ScAuGe (space group F-43m) (-1.6% uniaxial strain along [111]) was studied in evGW0@r²SCAN, where its calculated E_g^dir equals 0.956 eV. Within GW (G0W0@r²SCAN), SnGe4Si (space group Imm2) is found to have a calculated E_g^dir of 0.676 eV. tetragonal ordered NaIn₀.₅Ga₀.₅S₂ (space group I4̄) was studied in r2SCAN, where its hole effective mass m_h* harmonically averaged over directions equals 0.709 mₑ. Within PBEsol, orthorhombic HfPb₂GeO₈ (space group Cmm2) is found to have a V/N of 12 Å³ per atom. tetragonal Ru₂IrNi₂Al₅ (space group P4mm) was studied in SCAN, where its D(E) averaged from about 0.2 eV below to about 0.2 eV above E_F equals 0.387 states/eV per atom. rhombohedral In₂Te (space group R3̄m) (at 6 GPa) was studied in SCAN+rVV10, where its D(E) averaged from about 0.2 eV below to about 0.2 eV above E_F equals 0.315 states/eV per atom. Within rVV10, monoclinic ZrPtSe₂Te₂ (space group C2/m) is found to have a V/N of 26 Å³ per atom. Within PBEsol, tetragonal FeMn₃Al₄ (space group P4/mmm) (remark: doubtful: it relaxed to a cell whose proportions differ from the given one's by over 8%; without LO-TO splitting) is found to have a highest optical phonon frequency at Γ of 367 cm-1. Within PET-MAD-S 1.6 (machine-learned potential), orthorhombic CsHSe (space group Ama2) is found to have a lowest ω_opt(Γ) (< 0 if imaginary) of 35.40 cm-1. Within PBEsol, orthorhombic ordered Cd₀.₈Hg₀.₂S₀.₈Te₀.₂ (space group Imm2) is found to have a Θ_D (elastic) of 188.9 K. LaPd5P (space group P4/mmm) was studied in r²SCAN+SOC, where its E_f equals -0.7 eV atom⁻¹. Within PBEsol, monoclinic BaSiS₃ (space group C2/m) is found to have a static dielectric constant ε_0 of 14. orthorhombic ordered Ba₀.₂₅Sr₀.₇₅S₀.₂₅Se₀.₇₅ (space group Pmmm) was studied in WC (remark: doubtful: it includes the strain energy of another functional's geometry), where its enthalpy of mixing ΔH_mix from the Pmmm end members Ba₄SSe₃ and Sr₄SSe₃ equals 14.70 meV/atom. triclinic Mg₂Cd₄SeS₃Te₂ (space group P1) was studied in r2SCAN, where its E_f equals -0.9 eV atom⁻¹. Mn2P (space group I4/mcm) (+1.2% shear strain between [001] and [110]) was studied in PET-OMAD-S (machine-learned potential), where its E_strain equals 0.504 meV/atom and its shearing stress (τ) equals 1.410 GPa. trigonal YScInN₃ (space group P3m1) (-1% biaxial strain in the (0001) plane) was studied in PET-OMAD-S (machine-learned potential), where its E_strain equals 3.125 meV/atom and its average of the two in-plane principal stresses (tension taken as positive) equals -4.030 GPa.